Calculated properties

Cu6 Ga1 Ge1 (P-6m2, hexagonal)
functional: SevenNet-0 (machine-learned potential)
bulk elastic modulus: 113 GPa